CuTi2Sb3 [P-4m2], on the lattice of CuTa2Sb3
functional: HSE06 hybrid DFT
bulk modulus: 104 GPa